formula & symmetry & theory & result \\
\hline
hexagonal ordered Ge2Al0.5In0.5N & No. 187 & r²SCAN & formation energy 0.32 eV per atom \\
Hf2Ni2GeSi3 & Pm & PBEsol & DOS within ~0.2 eV of E_F 0.505 states/eV per atom \\